DFT results

RPBE predicts that Pt diffusion in bulk hcp Ru (remark: the same calculation in r2SCAN missed its lab check) has an activation energy including any defect formation of 4.68 eV.
r2SCAN meta-GGA predicts that interfacial diffusion of Co along the Ti-terminated Ir(111)–TiN(111) coincidence boundary (matched at 16:13 surface cells, rotated by 13.9°, TiN strained by 0.8% and 0.8%) (remark: this method missed its lab check; an idealized interface) has an activation energy including any defect formation (along [-101]) of 3.85 eV, an activation energy including any defect formation (along [1-21]) of 3.85 eV, an activation energy in the easiest direction minus the bulk's of -0.21 eV and an activation energy in the easiest direction minus the bulk's, plus the segregation energy of -0.32 eV.
DFT (PBEsol) gives Cl diffusion along the coincidence interface of Cu(111) with C-terminated 3C-SiC(-1-1-1) (matched at 13:9 surface cells, rotated by 13.9°, SiC strained by -1.4% and -1.4%) (remark: the same calculation in r2SCAN missed its lab check; an idealized interface) an activation energy including any defect formation (along [-101]) of 1.80 eV, an activation energy including any defect formation (along [1-21]) of 1.80 eV, an activation energy in the easiest direction minus the bulk's of 0.20 eV and an activation energy in the easiest direction minus the bulk's, plus the segregation energy of -0.55 eV.
DFT (PBEsol) predicts that intergranular zinc diffusion along the Σ3(112)[1-10] symmetrical tilt boundary in fcc rhodium (remark: the same calculation in r2SCAN missed its lab check) has an activation energy including any defect formation (along [1-10]) of 2.66 eV and an activation energy including any defect formation (along [11-1]) of 2.64 eV.
DFT (PBEsol) predicts that H diffusion within the Σ5 symmetric tilt grain boundary with (210) boundary plane and [001] tilt axis in fcc Cu (remark: the same calculation in r2SCAN missed its lab check) has an activation energy including any defect formation (along [001]) of 0.23 eV, an activation energy including any defect formation (along [1-20]) of 0.41 eV, an activation energy in the easiest direction minus the bulk's of -0.18 eV and an activation energy in the easiest direction minus the bulk's, plus the segregation energy of -0.44 eV.
RPBE predicts that H diffusion within the Σ5 symmetric tilt grain boundary with (210) boundary plane and [001] tilt axis in fcc Al (remark: the same calculation in r2SCAN missed its lab check) has an activation energy including any defect formation (along [001]) of 0.23 eV, an activation energy including any defect formation (along [1-20]) of 0.23 eV, an activation energy in the easiest direction minus the bulk's of 0.05 eV and an activation energy in the easiest direction minus the bulk's, plus the segregation energy of -0.22 eV.
DFT (PBEsol) predicts that intergranular thorium diffusion along the Σ3(111)[1-10] symmetrical tilt boundary in fcc iridium (remark: the same calculation in r2SCAN missed its lab check) has an activation energy including any defect formation (along [1-10]) of 3.07 eV, an activation energy including any defect formation (along [11-2]) of 3.07 eV, an activation energy in the easiest direction minus the bulk's of -0.31 eV and an activation energy in the easiest direction minus the bulk's, plus the segregation energy of -0.52 eV.
r2SCAN meta-GGA gives interfacial diffusion of Cl along the N-terminated Rh(111)–TiN(111) coincidence boundary (matched at 16:13 surface cells, rotated by 13.9°, TiN strained by -0.4% and -0.4%) (remark: this method missed its lab check; an idealized interface) an activation energy including any defect formation (along [-101]) of 1.81 eV, an activation energy including any defect formation (along [1-21]) of 1.81 eV, an activation energy in the easiest direction minus the bulk's of -0.92 eV and an activation energy in the easiest direction minus the bulk's, plus the segregation energy of -2.44 eV.
RPBE predicts that W diffusion along the Σ11 (113)[1-10] symmetric tilt grain boundary in bcc Mo (remark: the same calculation in r2SCAN missed its lab check) has an activation energy including any defect formation (along [1-10]) of 2.21 eV, an activation energy including any defect formation (along [33-2]) of 2.44 eV, an activation energy in the easiest direction minus the bulk's of -2.00 eV and an activation energy in the easiest direction minus the bulk's, plus the segregation energy of -1.99 eV.
DFT (PBEsol) predicts that H diffusion along the Mo(110)/Ti-terminated TiN(111) coincidence interface (matched at 14:13 surface cells, rotated by 0.8°, TiN strained by 0.2% and -2.7%) (remark: the same calculation in r2SCAN missed its lab check; an idealized interface) has an activation energy including any defect formation (along [-111]) of 0.66 eV, an activation energy including any defect formation (along [1-12]) of 0.66 eV, an activation energy in the easiest direction minus the bulk's of 0.50 eV and an activation energy in the easiest direction minus the bulk's, plus the segregation energy of -0.55 eV.
r2SCAN meta-GGA gives H diffusion along the coincidence interface of Cu(111) with N-terminated WC-type TaN(0001) (matched at 4:3 surface cells, rotated by 30°, TaN strained by -0.6% and -0.6%) (remark: this method missed its lab check; an idealized interface) an activation energy including any defect formation (along [-101]) of 0.92 eV, an activation energy including any defect formation (along [1-21]) of 0.92 eV, an activation energy in the easiest direction minus the bulk's of 0.56 eV and an activation energy in the easiest direction minus the bulk's, plus the segregation energy of 0.00 eV.
DFT (PBEsol) gives H diffusion along the coincidence interface of Mo(110) with bcc Ta(110) (matched at 9:8 surface cells, rotated by 19.5°, Ta strained by 1.1% and 1.1%) (remark: the same calculation in r2SCAN missed its lab check; an idealized interface; the defect probably lies lower away from the interface; an atom of the conductor has entered the other material) an activation energy including any defect formation (along [-111]) of 0.30 eV, an activation energy including any defect formation (along [1-12]) of 0.30 eV, an activation energy in the easiest direction minus the bulk's of 0.14 eV and an activation energy in the easiest direction minus the bulk's, plus the segregation energy of -0.25 eV.
DFT (PBEsol) gives Ge self-diffusion in bulk diamond-cubic Ge (charge 0) (remark: not checked against measurements) an activation energy including any defect formation of 2.45 eV.
RPBE predicts that P diffusion along the Ru(0001)/N-terminated TiN(111) coincidence interface (matched at 16:13 surface cells, rotated by 13.9°, TiN strained by 0.3% and 0.3%) (remark: the same calculation in r2SCAN missed its lab check; an idealized interface) has an activation energy including any defect formation (along [2-1-10]) of 2.05 eV, an activation energy including any defect formation (along [01-10]) of 2.05 eV, an activation energy in the easiest direction minus the bulk's of -1.31 eV and an activation energy in the easiest direction minus the bulk's, plus the segregation energy of -2.13 eV.